Compound & Symmetry & Case & Functional & Magnetic moment per atom [μB per atom] \\
\hline
(11-20)-oriented EuCdPb surface & P6$_{3}$mc, hexagonal & 10.0 Å slab & DFT-HSE06 & 2.34 \\